First-principles data

When an O atom (bonded to 2 In and 1 Zn; 2.92 Å from the defect) at interstitial H (charge -1; as a hydroxyl; nearest metals Zn at 2.5 Å, In at 2.7 Å, In at 2.9 Å, Zn at 3.0 Å and In at 3.4 Å) in underdense amorphous InGaZnO<sub>4</sub> of density 5.24 g/cm³ is calculated with r²SCAN (remark: such values missed their lab check; a learned potential made the glass; the structure isn't a minimum in HSE06; it may ionize in a larger cell; metals trap two of the electrons, and in HSE06 such forms are almost never as stable as charge +1), the quadrupole coupling C_Q of ¹⁷O is 4.76 MHz and the field-gradient asymmetry η is 0.66.
When an O atom (bonded to 3 In and 1 Zn at 1.89 to 2.23 Å) in amorphous In-Ga-Zn oxide (In:Ga:Zn = 10:1:1) (defect-free, quenched sample 2) is calculated with LAK on r²SCAN geometries (remark: such values missed their lab check; a learned potential made the glass), the quadrupole coupling C_Q of ¹⁷O is 0.95 MHz.
We ran r²SCAN on an O atom (bonded to 4 Zn; 3.52 Å from the defect) at interstitial H (charge -1; as a hydroxyl; nearest metals Zn at 2.4 Å, Zn at 2.5 Å, Ga at 2.8 Å, Ga at 2.9 Å and Zn at 2.9 Å) in amorphous In-Ga-Zn oxide (In:Ga:Zn = 1:3:6) (remark: such values missed their lab check; a learned potential made the glass; it may ionize in a larger cell; metals trap two of the electrons, and in HSE06 such forms are almost never as stable as charge +1) and found that its quadrupole coupling C_Q of ¹⁷O is 2.12 MHz and its field-gradient asymmetry η is 0.55.